First-principles data

When the reaction MoOCl4 → MoOCl3* + Cl* at a full inhibitor layer of butanal (bound by butanal → C4H7O* + ½ H2; 4.0 per nm²), less one molecule per cell, on clean (110) facet of W (cell footprint 1.48 nm², gas pressure set to 10 Pa) is calculated with transition-state theory on optB88-vdW//r²SCAN+rVV10 (remark: not checked against measurements; from a constrained structure, not a true saddle; the inhibitors move aside, over an unknown barrier; the product can fall back, so it assumes a further step that takes 1 s; with estimated vibrations), the log10(net TOF / s⁻¹) at 250 °C, without competing reactions is -0.1, the log10(net TOF / s⁻¹) at 400 °C, without competing reactions is 0.0 and the log10(net TOF / s⁻¹) at 550 °C, without competing reactions is 0.0.
We ran HSE06 on r²SCAN geometries on an O atom (neighbours Zn at 1.93 Å (which has 4 O), Zn at 1.96 Å (4 O), Zn at 1.98 Å (4 O), Zn at 2.07 Å (4 O); 2.62 Å from the defect) at interstitial H (charge 0; as H on metal; nearest metals Zn at 1.7 Å, Zn at 1.8 Å, Zn at 2.1 Å, Zn at 3.0 Å and Zn at 3.1 Å) in amorphous In-Zn oxide (In:Zn = 1:5) (remark: a learned potential made the glass; the structure isn't a minimum in HSE06; this form is never the stable one in HSE06) and found that its ¹⁷O isotropic hfcc is -14.3 MHz, its ¹⁷O hyperfine coupling Axx (smallest-magnitude principal value) is 2.8 MHz, its intermediate-magnitude ¹⁷O A-tensor principal component is 3.1 MHz and its principal ¹⁷O hyperfine coupling constant of largest magnitude is -48.7 MHz.